Task: estimate the GGA-PBEsol result for a Zn-for-B substitution in MoB$_4$ (molybdenum tetraboride) (Immm, orthorhombic) (1 of 20 replaced).
Answer: lattice constant a 2.955 Å, lattice constant b 5.047 Å, lattice constant c 5.828 Å, mean distance from the doped site to its 4 nearest neighbours 2.099 Å and change in volume per atom 3.731 %